zirconium molybdate (C2/m, monoclinic) by r²SCAN+rVV10 → max. Gamma-point phonon frequency (incl. LO/TO splitting) 992 cm-1, out-of-plane static dielectric constant 13.12
MgCaSi4 (Immm, orthorhombic) by DFT (r2SCAN) → atomic volume 19.4 Å³ per atom
Nb3TiHf2O9N3 (P2_1, monoclinic) by hybrid DFT (HSE06) → calculated band gap 3.48 eV
tribarium silicate (I4/mcm, tetragonal), temperature: 300 by Boltzmann equation in PET-MAD, on a structure that the potential relaxed and DFT didn't → mean LTC at 300 K (phonon Boltzmann equation, machine-learned force field) 1.92 W m-1 K-1, largest principal value of the lattice thermal conductivity tensor at 300 K (machine learning interatomic potential, phonon BTE) 2.03 W m-1 K-1, Boltzmann-transport lattice thermal conductivity κ_l along the poorest-conducting direction at 300 K from a machine-learned force field 1.71 W m-1 K-1, lattice thermal conductivity anisotropy ratio κ_max/κ_min at 300 K (BTE, machine-learned potential) 1.18, isotopically pure mean κ_L at 300 K (MLIP, BTE) 1.93 W m-1 K-1, mean ratio of phonon linewidth to phonon frequency at 300 K from the Boltzmann equation with MLIP force constants 4.56 %
Sc4Zr2SiS5 (C2/m) by DFT (r2SCAN) → magnetic moment per atom 0.00 μB/atom
B-type dysprosia by Boltzmann equation in r²SCAN → wave-like tunneling fraction of the lattice thermal conductivity at 300 K from the Boltzmann transport equation with r2SCAN 12.19 %, ratio of κ_L in the most conductive direction to that in the least conductive at 300 K (Boltzmann transport, r²SCAN) 1.37, lowest principal lattice thermal conductivity at 300 K from the phonon Boltzmann equation with r2SCAN force constants 3.39 W m-1 K-1, r2SCAN BTE mode-averaged phonon linewidth normalized by frequency at 300 K 4.05 %, directionally averaged lattice contribution to the thermal conductivity at 300 K (DFT, r2SCAN) 3.92 W m-1 K-1
Al2Co4O9 (P-3c1, trigonal) by DFT (r2SCAN) → atomic volume 8.5 Å³ per atom
InIr4Sc3 (Im-3m, cubic) by DFT (r2SCAN) → shear modulus 79 GPa, E-modulus 209 GPa